HSE06 run on tetragonal Cs2TeCl4IBr in I4mm (remark: doubtful: it includes the strain energy of another functional's geometry) finished: energy of mixing from Cs2TeCl4Br2 and Cs2TeCl4I2 in the I4/mmm structure = 2.530 meV/atom